Relaxed structures from a DFT study of Si on Al's site next to Zr on Al's site in Al2O3 (R-3c)

They can include metastable forms, forms that only their symmetry keeps from distorting, and reference structures, such as a clean host or a free molecule. Many lattices were held, and may come from another functional. Learned potentials proposed many of the starting structures, and made any amorphous part.

A supercell with the defect (74 Al, 114 O, 1 Si and 1 Zr atoms, charge +1, net moment 1 μB), relaxed in HSE06:
190
Lattice="4.7596 10.9917 -4.3321 7.1393 -9.6178 -4.3321 -11.8989 -1.374 -4.3321" pbc="T T T"
Al 0.002 -0.004 -11.086
Al 0.008 -2.753 -10.604
Al -2.374 1.38 -10.592
Al 2.371 1.378 -10.582
O 1.657 -2.851 -9.756
O -0.716 -1.274 -9.766
O 1.46 -0.005 -9.75
O -3.121 -5.371 -9.748
O -0.928 -4.105 -9.734
O -3.107 -2.856 -9.743
O 4.033 -1.266 -9.745
O -3.3 0.006 -9.74
O 6.21 0.003 -9.73
O -0.729 1.249 -9.74
O 4.009 1.259 -9.72
O -3.113 2.853 -9.737
O 1.645 2.863 -9.739
O -0.926 4.103 -9.744
O -3.106 5.378 -9.748
Al -2.364 -1.365 -8.982
Al -4.768 -5.496 -8.904
Al -0.002 -5.486 -8.909
Al 2.39 -1.378 -8.909
Al 7.14 -1.373 -8.903
Al 0.002 2.737 -8.901
Al 4.754 2.747 -8.893
Al -4.772 2.755 -8.925
Al -2.381 6.859 -8.911
Al -4.763 -8.243 -8.418
Al -2.39 -4.138 -8.436
Al 2.389 -4.121 -8.431
Al -4.753 0.004 -8.421
Al 0.036 -0.011 -8.446
Al 4.759 0.003 -8.412
Al 9.517 0.001 -8.418
Al -2.372 4.117 -8.427
Al 2.38 4.12 -8.417
Al -4.76 8.241 -8.431
O -3.845 -9.62 -7.582
O -6.409 -8.358 -7.571
O -1.686 -8.348 -7.568
O -4.033 -6.758 -7.575
O 0.726 -6.747 -7.569
O -6.218 -5.498 -7.581
O -1.46 -5.483 -7.57
O 3.309 -5.494 -7.583
O -4.026 -4.239 -7.585
O 0.736 -4.236 -7.589
O 5.489 -4.228 -7.582
O -6.419 -2.652 -7.614
O -1.649 -2.619 -7.55
O 3.111 -2.639 -7.585
O 7.866 -2.633 -7.58
O 0.933 -1.384 -7.59
O 5.683 -1.37 -7.575
O 10.442 -1.372 -7.582
O -1.62 -0.175 -7.612
O 3.108 -0.114 -7.575
O 7.869 -0.112 -7.569
O 0.731 1.479 -7.582
O 5.487 1.484 -7.565
O 10.247 1.484 -7.577
O -1.454 2.738 -7.579
O 3.302 2.749 -7.572
O 8.064 2.748 -7.569
O -6.219 2.768 -7.617
O -4.025 4.015 -7.58
O 0.728 4.01 -7.578
O 5.488 4.009 -7.569
O -6.412 5.614 -7.586
O -1.65 5.603 -7.581
O 3.111 5.61 -7.583
O -3.837 6.869 -7.588
O 0.934 6.87 -7.601
O -6.409 8.132 -7.594
O -1.667 8.128 -7.574
O -4.042 9.73 -7.582
O -3.773 -1.391 -7.549
O -6.387 -0.111 -7.538
O -4.022 1.463 -7.54
Al -4.784 -2.796 -6.757
Al -7.17 1.413 -6.752
Al -7.142 -6.87 -6.74
Al -2.388 -6.86 -6.726
Al 2.387 -6.843 -6.701
Al 0.055 -2.77 -6.74
Al 4.76 -2.746 -6.744
Al 9.518 -2.744 -6.75
Al -2.327 1.356 -6.748
Al 2.382 1.373 -6.739
Al 7.138 1.376 -6.738
Al -4.762 5.52 -6.744
Al 0 5.495 -6.739
Al 4.76 5.493 -6.739
Al -2.403 9.621 -6.718
Si -2.312 -1.439 -6.361
Al -4.757 -5.53 -6.253
Al -0.001 -5.505 -6.254
Al -7.176 -1.399 -6.269
Al 2.39 -1.368 -6.263
Al 7.134 -1.378 -6.259
Al -9.544 2.763 -6.255
Al -4.754 2.822 -6.302
Al 0.019 2.761 -6.253
Al -2.378 6.867 -6.258
Al 2.383 6.866 -6.255
Al 7.141 6.87 -6.259
Al 2.367 -9.604 -6.214
Al 4.768 -5.487 -6.245
Al 4.757 2.748 -6.25
O -2.839 -0.04 -5.568
O -3.206 -2.693 -5.483
O -5.545 -1.689 -5.469
O -0.769 -1.496 -5.494
O -5.802 1.582 -5.461
O 4.03 -9.739 -5.397
O 1.651 -8.117 -5.383
O 6.403 -8.132 -5.418
O -0.925 -6.872 -5.41
O 3.845 -6.841 -5.38
O -3.102 -5.603 -5.415
O 1.65 -5.598 -5.411
O 6.415 -5.606 -5.407
O -5.454 -4.068 -5.399
O -0.713 -4.011 -5.415
O 4.028 -4.006 -5.416
O -8.078 -2.767 -5.423
O 6.216 -2.751 -5.419
O 1.452 -2.74 -5.416
O -10.252 -1.489 -5.427
O 4.029 -1.486 -5.423
O -7.859 0.117 -5.403
O 1.647 0.107 -5.418
O 6.428 0.111 -5.389
O -10.447 1.372 -5.414
O -0.888 1.399 -5.404
O 3.843 1.371 -5.402
O -3.118 2.573 -5.393
O 1.661 2.637 -5.414
O 6.413 2.631 -5.404
O -7.931 2.668 -5.398
O -0.733 4.235 -5.416
O 4.027 4.238 -5.416
O -5.49 4.265 -5.425
O -3.298 5.487 -5.42
O 1.454 5.496 -5.421
O 6.217 5.503 -5.423
O -0.724 6.761 -5.421
O 4.031 6.761 -5.42
O 1.659 8.345 -5.403
O 6.401 8.354 -5.428
O 3.837 9.62 -5.422
Zr -4.738 0.08 -4.705
Al 4.756 -8.24 -4.57
Al -2.36 -4.124 -4.574
Al 2.382 -4.123 -4.57
Al -9.529 -0.007 -4.573
Al 0 0 -4.582
Al 4.762 -0.011 -4.576
Al -2.377 4.124 -4.565
Al 2.381 4.127 -4.573
Al 4.758 8.249 -4.581
Al 2.38 -6.868 -4.071
Al -4.793 -2.788 -4.067
Al 0.004 -2.775 -4.082
Al 4.752 -2.758 -4.104
Al -7.21 1.413 -4.058
Al 2.377 1.375 -4.092
Al -0.002 5.5 -4.091
Al 4.753 5.51 -4.104
Al -2.317 1.412 -4.035
O 0.924 -4.128 -3.252
O -1.646 -2.858 -3.259
O 3.101 -2.862 -3.257
O 0.713 -1.268 -3.28
O -1.457 -0.009 -3.258
O 3.099 2.864 -3.25
O 3.106 5.392 -3.253
O 3.107 -5.381 -3.241
O -4.038 -1.321 -3.199
O -6.292 0.047 -3.162
O 3.299 -0.002 -3.249
O 0.728 1.259 -3.246
O -1.625 2.887 -3.238
O 0.923 4.128 -3.247
O -3.933 1.315 -3.123
Al -2.378 -1.386 -2.389
Al 2.364 -1.384 -2.417
Al 0.015 2.753 -2.395
Al -0.004 0.005 -1.926
